DFT results

Within DFT (PBEsol), ZrCoAl5 (space group P4/mmm) is found to have a D(E) averaged from about 0.2 eV below to about 0.2 eV above EF of 0.339 states/eV per atom, a G_VRH of 82.39 GPa, a VRH-averaged elastic modulus E of 200.9 GPa, an elastic constant C11 of 241.2 GPa, an elastic constant C12 of 52.32 GPa and an elastic constant C13 of 58.94 GPa. Within hybrid DFT (HSE06), Ta3In (space group P4/mmm) (-2.4% biaxial strain in the (100) plane) is found to have a D(E) averaged from about 0.2 eV below to about 0.2 eV above EF of 0.439 states/eV per atom, a mean Fermi velocity ⟨vF⟩ of 4.078 10⁵ m/s, an E(ε) − E(0) of 15.97 meV per atom and a mean in-plane stress (negative in compression) of -5.781 GPa.